First-principles data

At the rSCAN level, a sheet of HfTiN2Cl2 (space group P21/m) (1 layer) shows a VBM depth below vacuum of 6.7 eV.
According to GGA-PBEsol, the (11-20) surface of MgZnO2 (space group R3m) (6.5 Å film) has a ⟨dNN⟩ of 1.904 Å, a vertical distance between the film's topmost and bottommost nuclei of 4.874 Å and a minimum interatomic distance of 1.852 Å.
According to MACE-MPA-0 (machine-learned potential), the B_{C} defect in trigonal C1 Hf2 N2 Ti1 (space group P3m1, No. 156) (1 of 4 replaced) has a ΔE_sub of 1.1 eV.
At the PBE+D3(BJ) level, trigonal Mo1 S8 Ta1 W2 (space group P3m1, No. 156) shows a unit cell dimension a of 3.190 Å and a lattice constant c of 24.10 Å.
According to PET-OMAD-S (machine-learned potential), Pb substituting for Li in Li2CuP (space group P63/mmc) (1 in 16) has a ΔE_sub of 2.7 eV.
At the WC level, Sn3Si5 (space group R3m) shows a near-Fermi-level density of states (DOS, window half-width ≈ 0.4 eV) of 0.058 states/eV per atom.
According to GGA-PBEsol, the Nb_{Hf} defect (site 1 of 2) in orthorhombic ordered Hf0.75Zr0.25O2 (space group Amm2, No. 38) (1 of 6 replaced) has a total spin magnetic moment of the cell of 0.999 μB and a maximum spin magnetic moment on a single atom of 0.725 μB.
At the SevenNet-0 (machine-learned potential) level, triclinic Al2 As1 B2 P2 Sb1 (space group P1, No. 1) shows a mixing enthalpy with respect to Cm Al2B2As3Sb and Cm Al2B2P3Sb of -2.014 meV/atom.
According to GGA-PBEsol, the (010) surface plane of orthorhombic Co1 Fe2 (space group Fmmm, No. 69) (4.0 Å thick layer) has a ⟨dNN⟩ of 2.357 Å, a vertical distance between the film's topmost and bottommost nuclei of 1.944 Å and a minimum interatomic distance of 2.286 Å.
At the GGA-PBEsol level, the F_{O} defect in NaCl-type LaO (1 of 16 replaced) shows a unit cell dimension a of 5.101 Å, a mean distance between the dopant and its 6 nearest neighbours of 2.617 Å and a change in cell volume per atom of 0.186 %.
At the r²SCAN level, the In_{Zn} defect (site 3 of 3) in trigonal Se1 Te5 Zn6 (space group P31m, No. 157) (5.56% In-doped) (remark: doubtful: the cell may not be fully relaxed) shows a mean distance between the dopant and its 4 nearest neighbours of 2.835 Å.
According to GGA-PBEsol, monoclinic O8 Sc1 Ta2 Y1 (space group P2, No. 3) has a unit cell dimension a of 4.961 Å, a unit-cell parameter b of 5.651 Å and a lattice constant c of 5.178 Å.
According to PET-OMat-S (machine-learned potential), the (10-10) surface of YSc2N3 (space group P-3m1) (11.4 Å film) has a surface energy γ of 2.6 J/m².
At the DFT-LDA level, the (11-20) surface plane of trigonal Al3 Ni1 Pt1 (space group P3m1, No. 156) (6.2 Å thick layer) (remark: doubtful: it includes the strain energy of another functional's geometry) shows a surface energy γ of 1.8 J/m².
According to GGA-PBEsol, Cu3Au-type AuAg3 has a unit cell dimension a of 4.055 Å, a theoretical density of 12.97 g/cc, a ⟨dNN⟩ of 2.867 Å and a minimum interatomic distance of 2.867 Å.
According to GGA-PBE, the (100) surface plane of orthorhombic Ni1 Si2 Zr1 (space group Pmn2_1, No. 31) (3.9 Å thick layer) has a vacuum work function of 4.3 eV.